Computed values

r2SCAN on HSE06 geometries gives a F–Sc defect pair (FO–ScHf) in m-hafnium dioxide (charge -1, spin 1/2, on the O site with 3 Hf at a mean 2.08 Å, about C1 symmetry, nucleus: Hf with 7 O at 2.04 to 2.24 Å, 3.54 Å from the atom with the most spin) (remark: hardly checked against measurements for such a metal; the orbital term is left out, and may be large; the isotropic part lacks core polarization) an A$_{iso}$(¹⁷⁷Hf) of 9.47 MHz and a dipolar ¹⁷⁷Hf hyperfine coupling constant T (A∥ = a$_{iso}$ + 2T) of -0.33 MHz.